ordered Hg0.75Zn0.25S0.5Te0.5 in Cm by r²SCAN => mean atomic volume 28.7 Å³/atom